Computed values

HfZrO₄ (Pc, no. 7), O self-interstitial complexed with the O self-interstitial (Oᵢ–Oᵢ), polar orthorhombic phase, Hf and Zr in alternate (001) planes, charge +2, at a 3-fold site of O, C1 symmetry, local vibrational mode: the 3rd highest of 3, mainly a stretch of O-O; HSE06 at r²SCAN's lattice (remark: its lab check passed, but had no case like this; the structure may be metastable in r2SCAN); vibrational wavenumber in the harmonic approximation using a cell with 96 sites and a single k point 989 cm⁻¹
α-cristobalite SiO2(101) with 4.9 single silanols per nm², band of the O-H stretch of OH bonded to Ru and Si (one mode per cell) at the reacting site after the step O-Ru(C5H5)* + HCOOH → O-Ru(O2CH)* + CpH (earlier: RuCp2 binds at O-H and loses Cp as CpH), 1.6 nm² cell; r²SCAN+rVV10 (remark: such values missed their lab check in r2SCAN+rVV10; the product may have lower forms); band position (harmonic approximation) 3771 cm⁻¹; anharmonic frequency (Morse estimate) 3583 cm⁻¹; harmonic freq. (deuterated, H → D) 2745 cm⁻¹
bare Si(001) slab with the (2×1) reconstruction, band of the wag of NH2 bonded to Ge (mixed with the Ge-N stretch of NH2 bonded to Ge; one mode per cell) at the reacting site after the step NH3(g) → NH2* + H* (at neighbouring atoms of two dimers in one row (bare Ge and bare Ge)), lateral cell size 2.4 nm²; rev-vdW-DF2 (remark: the product may have lower forms); band position (harmonic approximation) 658 cm⁻¹
β-phase Si₃N₄ (0001) surface with areal densities of 6.0 NH₂/nm² and 6.0 NH/nm², band of the rock of NH2 bonded to Si (the lower in wavenumber of 2 such; one mode per cell) at the reacting site after the step Ru(chd)(CO)3 → Ru(chd)(CO)2* + CO (chd = 1,3-cyclohexadiene), lateral cell size 1.5 nm²; rev-vdW-DF2 (remark: such values missed their lab check in r2SCAN+rVV10; the product may have lower forms); band position (harmonic approximation) 822 cm⁻¹
bare Ru(0001), band of the bend of CH bonded to two C and two Ru (mixed with the skeletal bend at CH bonded to two C and two Ru; bend of CH bonded to two C and Ru; the lower in wavenumber of 2 such; one mode per cell) at the reacting site after the step RuCp2 → Ru(C5H5)* + C5H5*, 1.0 nm² cell; DFT (PBEsol) (remark: such values missed their lab check in r2SCAN+rVV10; the product may have lower forms); band position (harmonic approximation) 750 cm⁻¹
4H-SiC (P6₃mc, no. 186), Mg-on-Si substitution complexed with F at an interstitial site (Mg_Si–Fᵢ), 4H polytype, charge +1, C1 but nearly Cs symmetry, local vibrational mode: the highest of 5, mostly of atoms other than the defect's F and Mg, in a phonon gap; HSE06 at r²SCAN's lattice (remark: its lab check passed, but had no case like this; the ground state's spin is unsure); harmonic wavenumber ν̃ 713 cm⁻¹
HfO2 (Pca21), Sc on Hf's site next to Si on Hf's site, charge -1, C1 symmetry, local vibrational mode: the 2nd highest of 2, mainly a stretch of O-Si; HSE06 at r²SCAN's lattice (remark: its lab check passed, but had no case like this; the structure may be metastable in r2SCAN; may lie within the host's longitudinal optical band); harmonic wavenumber ν̃ 840 cm⁻¹
hydroxylated α-Al2O3(0001), with 15.3 bridging OH per nm², band of the Al-O stretch of O bonded to two Al and Hf (mixed with the bend of CH bonded to two C; one mode per cell) at the reacting site after the step O-H* + Hf(MeCp)2Me(OMe) → O-Hf(MeCp)2(OMe)* + CH4, 1.4 nm² cell; rev-vdW-DF2 (remark: such values missed their lab check in r2SCAN+rVV10; the product may have lower forms); band position (harmonic approximation) 724 cm⁻¹